DFT results

Q: What does DFT-r2SCAN give for Ag3Zn3In (space group P6_3/m, #176)?
A: The resistivity times mean free path along worst axis is 12.1 ×10⁻¹⁶ Ω m².

Q: What does DFT-r2SCAN give for La5Al2Sn (space group I4/mcm, #140)?
A: The resistivity times mean free path along worst axis is 41.2 ×10⁻¹⁶ Ω m² and the spin polarisation of current is -4 %.

Q: What does DFT-r2SCAN give for BaSr3Ca4 (space group Immm, #71)?
A: The resistivity times mean free path along worst axis is 148 ×10⁻¹⁶ Ω m².

Task: estimate the DFT-r2SCAN result for YMg2Al2 (space group I4/mmm, #139).
Answer: resistivity times mean free path along worst axis 20.1 ×10⁻¹⁶ Ω m²

Task: estimate the DFT-r2SCAN result for Rh4In3Sn (space group I4/mmm, #139).
Answer: resistivity times mean free path along worst axis 18.1 ×10⁻¹⁶ Ω m²

Task: estimate the DFT-r2SCAN result for Mg8Pd (space group I4/mmm, #139).
Answer: resistivity times mean free path along worst axis 16.2 ×10⁻¹⁶ Ω m²

Task: estimate the DFT-r2SCAN result for YCoAl (space group Pnma, #62).
Answer: resistivity times mean free path along worst axis 31.2 ×10⁻¹⁶ Ω m²

Task: estimate the DFT-r2SCAN result for AsTeO5 (space group C2/c).
Answer: resistivity times mean free path along worst axis 439 ×10⁻¹⁶ Ω m²

Task: estimate the DFT-r2SCAN result for CaAg2RhF8 (space group P2/m, #10).
Answer: resistivity times mean free path along worst axis 188 ×10⁻¹⁶ Ω m² and spin polarisation of current -100 %

Task: estimate the DFT-r2SCAN result for Ni4CuAl5 (space group P4/mmm).
Answer: resistivity times mean free path along worst axis 11.5 ×10⁻¹⁶ Ω m²

Task: estimate the DFT-r2SCAN result for Ba8PdPt2In (space group P2/m, #10).
Answer: resistivity times mean free path along worst axis 73.4 ×10⁻¹⁶ Ω m²

Task: estimate the DFT-r2SCAN result for Zr2TaZn (space group Pmmm, #47).
Answer: resistivity times mean free path along worst axis 18.7 ×10⁻¹⁶ Ω m²